First-principles data

Ce3PS2 [Immm] by r²SCAN -> calculated bandgap energy 0.00 eV
C<sub>15</sub>H<sub>17</sub>CuN<sub>5</sub>O [No. 4] by HSE -> calculated bandgap energy 2.83 eV
Mg5PdZn2 [I4/mcm] by r²SCAN -> average atomic basin volume of magnesium from Bader analysis 7.6 Å3, average atomic basin volume of palladium from Bader analysis 46.5 Å3, average atomic basin volume of zinc from Bader analysis 32.1 Å3
Co1 Cu2 Ni2 [No. 164] by r²SCAN (remark: metallic, and in good metals electrons carry most of the heat) -> B/G 2.46, longitudinal wave velocity 5.72 km/s, sound velocity v<sub>T</sub> (shear mode) 2.94 km/s, average acoustic velocity 3.29 km/s, T<sub>Debye</sub> 442 K, minimal lattice thermal conductivity (k<sub>min</sub>) 1.3 W/(m K)